Simulation summary

LDA predicts that Cd₄GeO₈Sn (space group C2/m) has a calculated HOMO-LUMO energy gap ΔEHL of 0.090 eV.

r²SCAN+D3(BJ) gives a neutral Sn-on-S antisite (next to 1 Pt and 2 Sn) in SnPtS2Te2 (space group Pm) (24-atom cell) a calculated HOMO-LUMO energy gap ΔEHL of 0.000 eV.

HSE06 gives Sb(Sn) (site 1 of 2) in Pb₂S₃Se₃Sn₄ (space group P2/m) (site fraction 1/8) a calculated HOMO-LUMO energy gap ΔEHL of 0.000 eV.

DD-r²SCANH predicts that Zr(Bi) (site 2 of 2) in Bi₂O₄Sr (space group C2/m) (site fraction 1/8) has a calculated HOMO-LUMO energy gap ΔEHL of 2.149 eV and a total spin moment per cell of 1 μ_B.

r2SCAN predicts that a neutral Se vacancy in Pb7SnS6Se2 (space group P2/m) (32-atom cell) has a calculated HOMO-LUMO energy gap ΔEHL of 0.192 eV.

PBEsol gives V(N)× (site 2 of 3) in AlGa₆N₃P₄ (space group R3m) (56 atoms per supercell) a calculated HOMO-LUMO energy gap ΔEHL of 0.000 eV.

DD-r²SCANH gives Co(Zn) in B3 OZn (site fraction 1/16) a calculated HOMO-LUMO energy gap ΔEHL of 1.804 eV, a total spin moment per cell of 3.002 μ_B and a largest local magnetic moment (spin contribution) of 2.673 μ_B.

DD-PBE0 predicts that Br substituting for S (site 1 of 3) in LiBa2GaS4 (space group P21/m) (1 in 16) has a calculated HOMO-LUMO energy gap ΔEHL of 1.641 eV, a total spin moment per cell of 1 μ_B and a largest local magnetic moment (spin contribution) of 0.283 μ_B.

HSE12s predicts that Sn(P) (4-fold site) in Cd₄CsP₃ (space group P4/mmm) (site fraction 1/12) has a calculated HOMO-LUMO energy gap ΔEHL of 0.000 eV and a largest local magnetic moment (spin contribution) of 0.228 μ_B.

HSE06 predicts that Fe substituting for Cu in RaCuB2O5 (space group C2) (1 in 6) has a calculated HOMO-LUMO energy gap ΔEHL of 1.915 eV, a total spin moment per cell of 9 μ_B and a largest local magnetic moment (spin contribution) of 3.484 μ_B.

RS-DDH gives Be substituting for N in AgNCO (space group P21/m) (1 in 12) a calculated HOMO-LUMO energy gap ΔEHL of 2.268 eV, a total spin moment per cell of 1 μ_B and a largest local magnetic moment (spin contribution) of 0.089 μ_B.

r²SCAN+rVV10 predicts that V(B)× (site 1 of 2) in As₃B₂In₂P (space group Cm) (32 atoms per supercell) has a calculated HOMO-LUMO energy gap ΔEHL of 0.000 eV.

OFR2 gives Si(N) (next to 4 Sc and 2 Y) in InN₈Sc₆Y (space group C2/m) (site fraction 1/16) (remark: doubtful: a missing or small moment may come from starting with too little spin, or none) a calculated HOMO-LUMO energy gap ΔEHL of 0.000 eV.

PBEsol predicts that Cr(Mn) (next to 4 Br and 2 S) in BrMnS₂Sb (space group C2/m) (16.7% Cr doping) (remark: doubtful: the moment doesn't fit the electron count, so bands are partly filled on this k-mesh) has a calculated HOMO-LUMO energy gap ΔEHL of 0.000 eV.

TPSSh predicts that Bi₂FO₉Rb₂Sr₄ (space group Cm) (large pair separation) has a calculated HOMO-LUMO energy gap ΔEHL of 1.284 eV.

HSE06 gives Sb(S) in MgS₄Zn₃ (space group I-42m) (site fraction 1/16) a calculated HOMO-LUMO energy gap ΔEHL of 0.000 eV.

HSE06 gives As(O) (site 6 of 8) in LaNO₂Ti (space group P1) (12.5% As doping) a calculated HOMO-LUMO energy gap ΔEHL of 0.000 eV.

LDA predicts that Pb(Sn) in Ca₆OSn₂ (space group Fm-3m) (site fraction 1/8) has a calculated HOMO-LUMO energy gap ΔEHL of 0.167 eV.

PBEsol predicts that V(Ga)× (site 1 of 6) in AsGa₆P₂Sb₃ (space group P1) (24 atoms per supercell) has a calculated HOMO-LUMO energy gap ΔEHL of 0.000 eV.

optB88-vdW gives Cl(Se) (next to 1 Ag and 3 Pt) in AgPt₂Se₄ (space group P2/m) (site fraction 1/16) a calculated HOMO-LUMO energy gap ΔEHL of 0.000 eV.

SCAN+rVV10 gives Pb(In) (site 2 of 6) in As₂In₆NP₃ (space group Pm) (site fraction 1/12) a calculated HOMO-LUMO energy gap ΔEHL of 0.000 eV.

PBEsol gives Cr substituting for V in a sheet of HfZrVS6 (1 in 4) a calculated HOMO-LUMO energy gap ΔEHL of 0.000 eV.

HSEsol gives Vac(O)× (site 2 of 3) in O₅V₂ (space group Fdd2) (28 atoms per supercell) a calculated HOMO-LUMO energy gap ΔEHL of 2.205 eV.

PBE0 predicts that Sb(In)× (site 5 of 5) in As₃Ga₂In₅Sb₄ (space group Cm) (42 atoms per supercell) has a calculated HOMO-LUMO energy gap ΔEHL of 0.000 eV and a largest local magnetic moment (spin contribution) of 0.001 μ_B.

LDA predicts that Liᵢ× in Br₆HfV (space group P-31m) (24 atoms per supercell) has a calculated HOMO-LUMO energy gap ΔEHL of 0.000 eV.

B3PW91 predicts that a neutral Na interstitial in Rb3NaRu2O8 (space group P-3m1) (28-atom cell) has a calculated HOMO-LUMO energy gap ΔEHL of 1.145 eV, a total spin moment per cell of 7 μ_B and a largest local magnetic moment (spin contribution) of 1.114 μ_B.

HSE06 gives vanadium replacing Ge in AgF₆GeTl (space group F-43m) (site fraction 1/4) a calculated HOMO-LUMO energy gap ΔEHL of 3.105 eV, a total spin moment per cell of 1 μ_B and a largest local magnetic moment (spin contribution) of 0.960 μ_B.

HSE06 predicts that Si(N) in In₄NP₃ (space group Pmm2) (site fraction 1/4) has a calculated HOMO-LUMO energy gap ΔEHL of 0.000 eV.

HSE06 predicts that a neutral Ag vacancy (site 1 of 2) in BaAg2GeSSe3 (space group P1) (32-atom cell) has a calculated HOMO-LUMO energy gap ΔEHL of 0.000 eV.

PBE0 gives B(Ge) in melilite-type Ba₂Ge₂MgO₇ (site fraction 1/4) a calculated HOMO-LUMO energy gap ΔEHL of 3.098 eV, a total spin moment per cell of 1 μ_B and a largest local magnetic moment (spin contribution) of 0.604 μ_B.

HSE06 gives Mg(Li) in CaLiSb (space group Pnma) (site fraction 1/8) a calculated HOMO-LUMO energy gap ΔEHL of 0.000 eV.

WC gives Ga(In) in BaHInSn (space group P3m1) (25% Ga doping) a calculated HOMO-LUMO energy gap ΔEHL of 0.154 eV.